[PBE+U] NiRh2F8 in P21/c: magnetic moment = 0.3 μB/atom
[PBE+U] V9FeO15F5 in Amm2: magnetic moment = 0.6 μB/atom
[DFT-PBE] LaNiSn in Pnma: magnetic moment = 0.0 μB/atom
[WC] CoMnNiPd in Pmm2, #25, -1% biaxial strain in the (001) plane: magnetic moment = 1.6 μB/atom
[DFT-PBEsol] CoCuNi in I4mm, #107: magnetic moment = 0.7 μB/atom
[DFT-PBE] Cs2F6MoNa in Fm-3m, #225, +2.4% biaxial strain in the (111) plane, other dimensions held: magnetic moment = 0.3 μB/atom
[DFT-PBE] AgV2Sb3 in P-4m2, on the lattice of AgHf2Sb3: magnetic moment = 0.4 μB/atom
[PBE+U] Co2Nb2O8Zn in C2/c, #15: magnetic moment = 0.0 μB/atom
[DFT-PBE] low-temperature 2H-BaMnO3, -0.5% uniaxial strain along [0001]: magnetic moment = 0.6 μB/atom
[DFT-r2SCAN] Ca3Mn2O8 in R-3m: magnetic moment = 0.3 μB/atom
[PBE+U] Mn2O8Ti2Zn in Cmce, #64: magnetic moment = 0.6 μB/atom
[DFT-r2SCAN] FeO6Sb2Sc in R3m, #160: magnetic moment = 0.5 μB/atom
[DFT-PBEsol] KS2V in R3m, #160: magnetic moment = 0.5 μB/atom
[DFT-HSE06] HfMnO3 in R-3, #148: magnetic moment = 0.0 μB/atom
[DFT-HSE06] FeInO3 in R32 (remark: not the ground state): magnetic moment = 1.0 μB/atom
[DFT-PBEsol] NdLaBr4, sheet, +3% biaxial strain in its plane: magnetic moment = 0.7 μB/atom